Computed values

Calculations on fcc Cu Σ5 (001) twist grain boundary containing P (1 solute atom per 0.64 nm²) with r2SCAN (remark: not checked against measurements) yield a surface segregation energy from a substitutional site in bulk Cu, solute at its most stable site on either fracture surface (negative if bound) of -1.26 eV.
With r2SCAN, we obtain for S at the coincidence interface of Cu(111) with N-terminated TiN(111) (one solute atom per 0.66 nm², matched at 4:3 surface cells, rotated by 30°, TiN strained by -2.4% and -2.4%) (remark: not checked against measurements; an idealized interface, with no sites tried inside the TiN) a solute free-surface segregation energy, Cu fracture surface vs bulk Cu substitutional site (negative if favourable) of -2.21 eV.
Calculations on bismuth at the coincidence-lattice interface of copper (111) with the (0001) face of β-phase Si3N4 (1 solute per 0.50 nm², 9:1 surface unit cell match, twist angle 0°, Si3N4 strain -0.3% and -0.3%) with r2SCAN (remark: not checked against measurements; an idealized interface, with no sites tried inside the Si3N4; the conductor would break within itself first; the fracture surfaces are metastable) yield a solute free-surface segregation energy, Cu fracture surface vs bulk Cu substitutional site (negative if favourable) of -3.12 eV.
Calculations on S solute at the Cu(111)∥bcc-Ta(110) CSL interface (area per solute 0.78 nm², surface cell ratio 14:10, relative rotation 10.2°, residual Ta strain 3.1% / -2.7%) with r2SCAN (remark: not checked against measurements; an idealized interface, with no sites tried inside the Ta; the conductor would break within itself first) yield an impurity segregation energy at the cleaved Ta surface with respect to a substitutional site in the Cu bulk (negative values favour segregation) of -4.43 eV.
Calculations on Al at the Ta-terminated Cu(111)/B1-TaN(111) coincidence interface (1 solute per 0.72 nm², 13:9 surface unit cell match, twist angle 13.9°, TaN strain -2.3% and -2.3%) with r2SCAN (remark: not checked against measurements; an idealized interface, with no sites tried inside the TaN; the partner has distorted; the conductor would break within itself first) yield a solute free-surface segregation energy, Cu fracture surface vs bulk Cu substitutional site (negative if favourable) of -0.17 eV.
Calculations on Mn at the coincidence boundary between Cu (111) and 3C-SiC (-1-1-1) terminated by C (1 solute per 0.72 nm², 13:9 surface unit cell match, twist angle 13.9°, SiC strain -1.4% and -1.4%) with r2SCAN (remark: not checked against measurements; an idealized interface, with no sites tried inside the SiC) yield a solute free-surface segregation energy, Cu fracture surface vs bulk Cu substitutional site (negative if favourable) of -0.12 eV.
With r2SCAN, we obtain for P at the coincidence heterointerface formed by Ta-terminated trigonal Ta2N(0001) and Cu(111) (1 solute per 0.72 nm², 13:9 surface unit cell match, twist angle 13.9°, Ta2N strain -1.2% and -1.2%) (remark: not checked against measurements; an idealized interface, with no sites tried inside the Ta2N; the conductor would break within itself first) a solute free-surface segregation energy, Cu fracture surface vs bulk Cu substitutional site (negative if favourable) of -1.00 eV.
With r2SCAN, we obtain for F impurity at the coincidence interface of (111)-oriented Cu and (0001)-oriented Ru (area per solute 0.72 nm², surface cell ratio 13:12, relative rotation 16.1°, residual Ru strain -2.7% / -2.7%) (remark: not checked against measurements; an idealized interface, with no sites tried inside the Ru; the conductor would break within itself first) a solute free-surface segregation energy, Cu fracture surface vs bulk Cu substitutional site (negative if favourable) of -2.42 eV.